Within DFT (r2SCAN), a (010)-oriented monoclinic Na₃GeTe₃ surface (space group P2₁/c) is found to have a surface energy σ of 0.19 J/m^2.
Within r2SCAN+rVV10, a (001)-oriented surface of tetragonal Pt₇InSb₂ (platinum indium antimonide) (space group I4/mmm) is found to have a surface energy σ of 1.24 J/m^2.
The (100) surface of Ti6CSe2 (space group C2/m) was studied in DFT (r2SCAN), where its surface energy σ equals 1.16 J/m^2.
Within DFT (r2SCAN), a (01-12)-oriented rhombohedral TmIn(BO₃)₂ surface (space group R-3) is found to have a surface energy σ of 1.18 J/m^2.
Within DFT (r2SCAN), a (10-12)-oriented surface of hexagonal Sr₂PdGa₃ intermetallic (space group P-6m2) is found to have a surface energy σ of 0.76 J/m^2.
The (100) surface of BaAu3Cd2 (space group Pnma) was studied in DFT (r2SCAN), where its surface energy σ equals 0.68 J/m^2.
Within DFT (r2SCAN), a (111)-oriented antiperovskite Ce₃AlN surface is found to have a surface energy σ of 1.17 J/m^2.
Within r2SCAN+rVV10, a (10-1)-oriented surface of monoclinic Ba₂BiNbO₆ (barium bismuth niobium oxide) (space group C2/m) is found to have a surface energy σ of 0.78 J/m^2.
The (10-1) surface of InAl3N4 (space group Cm) was studied in DFT (r2SCAN), where its surface energy σ equals 1.94 J/m^2.
a (310)-oriented orthorhombic Hf₂Sb₃Te surface (space group Pnnm) was studied in r2SCAN+rVV10, where its surface energy σ equals 0.81 J/m^2.
Within r2SCAN+rVV10, a (111)-oriented surface of cubic Sc₃MgAu₄ intermetallic (space group Im-3m) is found to have a surface energy σ of 1.50 J/m^2.
Within r2SCAN+rVV10, a (107)-oriented surface of tetragonal BaSr₃Bi₂O (barium strontium bismuth oxide) (space group I4mm) (remark: may be polar) is found to have a surface energy σ of 0.79 J/m^2.
A (20-21)-oriented surface of trigonal Al₂WO₆ (aluminum tungsten oxide) (space group P-31m) was studied in DFT (r2SCAN), where its surface energy σ equals 1.67 J/m^2.
A (101)-oriented surface of orthorhombic Sr₂Ga intermetallic (space group Pnma) was studied in DFT-PBEsol, where its surface energy σ equals 0.56 J/m^2.
A (130)-oriented surface of monoclinic AcVO₄ (actinium vanadium oxide) (space group P2₁/c) was studied in r2SCAN+rVV10, where its surface energy σ equals 0.83 J/m^2.
A (201)-oriented surface of tetragonal Sc₂AgSi₂ (scandium silver silicide) (space group P4/mbm) was studied in r2SCAN+rVV10, where its surface energy σ equals 1.47 J/m^2.